{"formula": "amorphous HfO2 with 6.7 OH per nm²", "case": "tris(cyclopentadienyl)lanthanum adsorbed, 1.19 nm² cell, gas at 10 Pa", "xc": "transition-state theory on HSE06-D3(BJ)//r2SCAN+rVV10", "remark": "not checked against measurements; one patch of a glass that a learned potential made", "log10 of the equilibrium fractional coverage by the intact molecule at 250 °C, ignoring reactions": 0.0}
{"formula": "amorphous SiO₂ with 4.1 OH/nm²", "case": "reaction O-H* + HfCp(NMe2)3 → O-Hf(C5H5)(NMe2)2* + HNMe2 (HfCp(NMe2)3 = (cyclopentadienyl)tris(dimethylamido)hafnium) at a full inhibitor layer of CF3COOH (bound by CF3COOH + OH* → C2O2F3* + H2O; 3.4 per nm²), less one molecule per cell,, cell footprint 1.45 nm²", "xc": "r2SCAN+rVV10", "remark": "one patch of a glass that a learned potential made; the slab has a lower form", "H–N distance between the reacting atoms in the transition state [angstrom]": 1.33, "Hf–O distance between the reacting atoms in the transition state [angstrom]": 3.72, "O–H distance between the reacting atoms in the transition state [angstrom]": 1.18, "Hf–N distance between the reacting atoms in the transition state [angstrom]": 2.19}
{"formula": "bare TiN(100)", "case": "reaction MoO2(acac)2 → C10H13MoO6* + H* (by C-H scission, on the surface's metal atoms; MoO2(acac)2 = bis(acetylacetonato)dioxomolybdenum) at a full inhibitor layer of aniline (bound by aniline → C6H6N* + ½ H2; 4.5 per nm²), 1.78 nm² cell, gas at 10 Pa", "xc": "transition-state theory on rev-vdW-DF2//r2SCAN+rVV10", "remark": "not checked against measurements; from a constrained structure, not a true saddle; its electronic state is in doubt; with estimated vibrations", "Arrhenius E_a of the reaction from the adsorbed state at 250 °C [eV]": 3.50, "log10 of the forward rate constant from the adsorbed state (s⁻¹) at 250 °C": -24.7, "log10 of the reaction probability per surface collision at 250 °C": -38.8}